* TlPd3O4 (thallium palladium oxide) (space group Fm-3m, #225): r²SCAN electron density of states mass 7.9 m_e, effective density of conduction states at 300 K 5.5e+20 per cm³, distance to the next conduction band 0.02 eV, hole mass 1.6 m_e, hole density of states mass 2.4 m_e, effective density of valence states at 300 K 9.5e+19 per cm³
* Pd5Cu4In (space group P4/mmm): r²SCAN mean Bader basin volume (Pd) 16.2 Å³, mean Bader basin volume (Cu) 11.2 Å³, mean Bader basin volume (In) 14.7 Å³